{"compound": "hcp Ag", "space_group": "P63/mmc", "system": "(11-20) surface, 8.8 Å film", "method": "WC", "remark": "doubtful", "density of states within about 0.2 eV of the Fermi level [states/eV per atom]": 0.206}
{"compound": "CoPd2Ni3", "space_group": "Amm2", "system": "(010) surface, 5.6 Å film", "method": "WC", "density of states within about 0.2 eV of the Fermi level [states/eV per atom]": 1.500, "spin polarisation near the Fermi level [%]": -79.29, "largest spin moment on one atom [μB]": 2.060}
{"compound": "ordered Nb0.5Ta0.5Mo", "space_group": "Fm-3m", "method": "LDA", "density of states within about 0.2 eV of the Fermi level [states/eV per atom]": 0.591}
{"compound": "Ir2GaPb", "space_group": "P-6m2", "system": "(11-20) surface, 7.9 Å film", "method": "optB88-vdW", "density of states within about 0.2 eV of the Fermi level [states/eV per atom]": 0.845}
{"compound": "Pd2BiSb", "space_group": "P-6m2", "method": "PW91", "density of states within about 0.2 eV of the Fermi level [states/eV per atom]": 0.480, "mean Fermi velocity [10⁵ m/s]": 7.897}
{"compound": "VSSe", "space_group": "P6_3mc", "system": "two-dimensional crystal, 3 monolayers", "method": "MS2", "density of states within about 0.2 eV of the Fermi level [states/eV per atom]": 0.770}
{"compound": "AuTlSe2", "space_group": "I-4m2", "system": "(100) surface, 9.1 Å film", "method": "LDA", "remark": "doubtful: the cells may differ in a second way, such as a distortion that only some of them made, so their differences needn't come from the stated change", "density of states within about 0.2 eV of the Fermi level [states/eV per atom]": 0.403}
{"compound": "ordered CuS0.5Te0.5", "space_group": "P4mm", "method": "r2SCAN", "density of states within about 0.2 eV of the Fermi level [states/eV per atom]": 0.577, "mean Fermi velocity [10⁵ m/s]": 4.620}
{"compound": "Nb2MoCN2", "space_group": "P-6m2", "system": "(11-20) surface, 5.9 Å film", "method": "rev-vdW-DF2", "density of states within about 0.2 eV of the Fermi level [states/eV per atom]": 0.648}
{"compound": "RhCo", "space_group": "R-3m", "system": "(10-10) face, d_slab = 3.8 Å", "method": "LDA", "density of states within about 0.2 eV of the Fermi level [states/eV per atom]": 1.687, "spin polarisation near the Fermi level [%]": -24.54, "largest spin moment on one atom [μB]": 1.880}
{"compound": "half-Heusler MgPtSb", "system": "(110) face, d_slab = 9.0 Å", "method": "PBE", "density of states within about 0.2 eV of the Fermi level [states/eV per atom]": 0.531}
{"compound": "Nb2Cr2CN", "space_group": "P4mm", "system": "(110) surface, 8.6 Å film", "method": "optB88-vdW", "density of states within about 0.2 eV of the Fermi level [states/eV per atom]": 0.616}